Computed values

H-decorated O vacancy near the interface of amorphous HfO2 on amorphous In3GaZn2O8, 1.2 Å into the amorphous In3GaZn2O8 from interface 1
functional: TASK
remark: one site in one model; shallow levels aren't counted; the passivant doesn't stay bonded at the defect; a nearby site is lower; a lower state of another sort isn't counted; includes a wider rearrangement of the stack; its depth differs with its charge
stable defect charge at E_F − E_V = 0, with E_V that of a-In3GaZn2O8: 3 e
equilibrium charge state at E_F = E_C in a-In3GaZn2O8: 1 e